ωB97M-V//ωB97X-D3(BJ) gives the ICl + Cl channel of gas-phase ICl2 dissociation (remark: not checked against measurements) a BDE(0 K) of 0.82 eV.
B2GP-PLYP-D3(BJ)//ωB97X-D3(BJ) gives the gas-phase dissociation BCl2(NEtMe) → BCl(NEtMe) + Cl (remark: not checked against measurements) a BDE(0 K) of 5.09 eV.
PBE0-D3(BJ)//ωB97X-D3(BJ) predicts that the gas-phase dissociation Fe(CO)3(SMe2) → Fe(CO)2(SMe2) + CO (remark: not checked against measurements; a ground state's spin is unsure) has a BDE(0 K) of 1.57 eV.
PBE0-D3(BJ)//ωB97X-D3(BJ) gives the gas-phase dissociation CoF2Cl → CoFCl + F (remark: not checked against measurements) a BDE(0 K) of 3.00 eV.
B2GP-PLYP-D3(BJ)//ωB97X-D3(BJ) predicts that the gas-phase dissociation GeH3Et → GeH2Et + H (remark: not checked against measurements) has a BDE(0 K) of 3.53 eV.
ωB97M-V//ωB97X-D3(BJ) predicts that the gas-phase dissociation Ni(MeCp) → Ni + MeCp (remark: not checked against measurements; unsure, as CCSD(T) disagrees) has a BDE(0 K) of 2.79 eV.
B2GP-PLYP-D3(BJ)//ωB97X-D3(BJ) predicts that the Mo(OH) + OH dissociation channel of the isolated Mo(OH)2 molecule (remark: not checked against measurements) has a BDE(0 K) of 4.33 eV.
B2GP-PLYP-D3(BJ)//ωB97X-D3(BJ) gives the gas-phase dissociation TaCl4(NEtMe) → TaCl4 + NEtMe (remark: not checked against measurements) a BDE(0 K) of 3.50 eV.
r²SCAN-D4//ωB97X-D3(BJ) predicts that the gas-phase dissociation AlMe2(PH3) → AlMe2 + PH3 (remark: not checked against measurements) has a BDE(0 K) of 0.52 eV.
ωB97M-V//ωB97X-D3(BJ) gives the Al(OH) + O channel of gas-phase AlO(OH) dissociation (remark: not checked against measurements) a BDE(0 K) of 4.20 eV.
CCSD(T)//ωB97X-D3(BJ) predicts that the gas-phase dissociation PdCl → Pd + Cl (remark: not checked against measurements) has a BDE(0 K) of 2.86 eV.
ωB97M-V//ωB97X-D3(BJ) predicts that the CF3 + I channel of gas-phase CF3I dissociation (remark: not checked against measurements) has a BDE(0 K) of 2.27 eV.